DFT results

When Sc2ZrOs3Si3 (space group Amm2) is calculated with r²SCAN, the nearest-neighbour Os–Si distance is 2.43 Å, the nearest-neighbour Sc–Si distance is 2.69 Å and the nearest-neighbour Zr–Si distance is 2.72 Å.
We ran r²SCAN on Sc2Hf2Zr5 (space group #12) and found that its nearest-neighbour Hf–Zr distance is 3.12 Å, its Zr–Zr nearest-neighbor distance is 3.15 Å and its nearest-neighbour Sc–Zr distance is 3.20 Å.